Q: What does r2SCAN+rVV10 give for an N atom (bonded to 2 C and Ti; one of 4 alike) of gaseous tetrakis(dimethylamido)titanium (Ti(NMe2)4) (free gas-phase molecule)?
A: The shortest N-C bond distance is 1.44 Å, the longest N–C bond length is 1.45 Å and the bond length d(N-Ti) is 1.91 Å.

Q: What does rev-vdW-DF2 give for AlH3Cl(ads) → AlH3(ads) + Cl(ads) on NiAl(110) with mixed Al/Ni termination (remark: this method puts whole depositions too far uphill)?
A: The surface reaction energy ΔE, each adsorbate in its own cell is 0.57 eV.

Q: What does RPBE//rev-vdW-DF2 give for the reaction MoO(C2H5)Cl2* → MoO(C2H4)Cl2* + H* on Mo(110) (remark: this method puts whole depositions too far uphill)?
A: The surface reaction energy ΔE, each adsorbate in its own cell is -0.43 eV.

Task: estimate the r2SCAN on r2SCAN+rVV10 geometries result for a surface Ti atom (bonded to 5 O, and to Cl of the adsorbate; 0.6 Å below the adsorbate-free surface's top heavy atom) beside the adsorbed product of the step MoO2Cl2 → MoO2Cl* + Cl* on bare anatase TiO2(101) (coverage 0.86 per nm²) (remark: the product may have lower forms).
Answer: ground-state partial charge on Ti from Bader analysis 2.27 e and Bader charge on Ti in the core-hole state, including the charge of the hole 2.05 e

Q: What does binary-encounter-Bethe (BEB) theory on Hartree-Fock orbitals with an ωB97M-V threshold give for gaseous tBuCOOH (name: pivalic acid) (remark: not checked against measurements)?
A: The total electron-impact ionization cross section Q_ion(12 eV) is 0.146 Å², the total electron-impact ionization cross section Q_ion(15 eV) is 0.853 Å², the total electron-impact ionization cross section Q_ion(20 eV) is 3.62 Å², the total electron-impact ionization cross section Q_ion(30 eV) is 8.45 Å², the total electron-impact ionization cross section Q_ion(50 eV) is 13.0 Å² and the total electron-impact ionization cross section Q_ion(70 eV) is 14.4 Å².

Q: What does transition-state theory on rev-vdW-DF2//r2SCAN+rVV10 give for the reaction AlMe2(OiPr) → AlMe(OiPr)* + Me* (AlMe2(OiPr) = isopropoxodimethylaluminium) at a full inhibitor layer of (dimethylamino)trimethylsilane (bound by SiMe3(NMe2) → SiC5H14N* + ½ H2; 1.9 per nm²), less one molecule per cell, on bare ruthenium(0001) (1.57 nm² periodic slab, gas held at 10 Pa) (remark: not checked against measurements; an unconfirmed saddle; with estimated vibrations)?
A: The log10 of the net rate per site in s⁻¹ at 150 °C, ignoring competing reactions is 4.4, the log10 of the net rate per site in s⁻¹ at 250 °C, ignoring competing reactions is 4.3 and the log10 of the net rate per site in s⁻¹ at 350 °C, ignoring competing reactions is 4.2.

Q: What does ωB97M-V//ωB97X-D3(BJ) give for the gas-phase DEA pathway from RuO(OH) to the fragment anion OH⁻ and its neutral counterpart RuO (remark: not checked against measurements; a ground state's spin is unsure)?
A: The 0 K thermochemical threshold energy is 2.16 eV.

Task: estimate the r2SCAN + T-matrix and Boltzmann transport result for F on As's site in cubic BAs in F-43m (charge -1, 1 unpaired electron, F relaxed off the site, no free-carrier scattering) (remark: this method missed its lab check on dopants that give free carriers; leaves out scattering by the defect's spin or reorientation).
Answer: threshold defect concentration (10% decrease in lattice thermal conductivity κ_lat, 300 K) 3.1e+17 cm⁻³ and threshold defect concentration (50% decrease in lattice thermal conductivity κ_lat, 300 K) 3.2e+18 cm⁻³

Q: What does r2SCAN+rVV10 give for a w-AlN(0001) capacitor (W(110) electrodes, shorted, V = 0) (8 cation planes thick, bcc W strained to fit the film, abrupt single-domain model, polarized from bottom to top, with one N moved from the film's outermost layer into the electrode at the bottom interface, one per 42 Å², neutral cell) (remark: not checked against measurements)?
A: The energy with that N displaced into the electrode, relative to leaving it in place is 3.74 eV, the net electrons gained by the bottom electrode's host atoms from the defect (QTAIM) is -0.55, the Bader electron transfer ΔN (defect → top-electrode atoms) is -0.05, the Bader charge of the moved N is -1.46 e and the depth of the moved N past the electrode's first metal plane is 1.07 Å.

Q: What does HSE06 hybrid DFT give for a F dopant on an O site complexed with a C dopant on a Si site in alpha-quartz SiO2 in P3221 (most stable geometry for each charge state) (remark: depends on the cell's size; not checked against measurements)?
A: The relaxation volume (charge state -1, electron reservoir at the VBM) is -38.3 Å³, the charge-state -1 relaxation volume, Fermi level pinned to the conduction band edge is -55.1 Å³, the biaxial strain coefficient of the formation energy ((001) plane, tensile strain positive) in charge state -1, Fermi energy at the valence-band maximum is 139 meV/%, the dE_f/dε for uniaxial stress ∥ [100] (ε > 0 in tension, q = -1, EF = E_VBM, min. over orientations) is -2 meV/% and the max ∂E_form/∂ε for [100] uniaxial stress, tension positive, maximum taken over orientations, charge state q = -1, εF = VBM is 134 meV/%.

Q: What does r2SCAN+rVV10 give for Zr-alloyed anatase TiO2 with 1 Zr on the Ti sublattice per 8 formula units (P-42m symmetry, under stress-free conditions) (remark: not checked against measurements)?
A: The effective number of nearest neighbors around Zr is 5.9, the maximum Zr displacement from the ideal position is 0.00 Å and the maximum O displacement from the ideal position is 0.12 Å.

Q: What does PBE0-D3(BJ) on r2SCAN+rVV10 geometries give for one Ar atom in a-SiN:H with 20 at.% H (Si44N62H26 model) (at the minimum-energy site of one simulation cell, centre 2.73 Å from the closest atom of the guest-free glass, closest contact Ar···H = 2.73 Å) (remark: not checked against measurements; the glass is a bond-switching model)?
A: The incorporation energy relative to the isolated gas species (negative if bound) is -0.31 eV.